Crystal	Space group	Case	Method	Remark	Seebeck coefficient at 600 K (doping 1e+18 per cm³) [μV/K]	Seebeck coefficient at 600 K (doping 1e+19 per cm³) [μV/K]	Seebeck coefficient at 600 K (doping 1e+20 per cm³) [μV/K]	Seebeck coefficient at 600 K (doping 1e+21 per cm³) [μV/K]
MgZr(SO4)3	R3c	holes	r2SCAN + spin-orbit coupling	The holes are so heavy that they may hop rather than move in bands, which the calculation assumes	796	598	400	208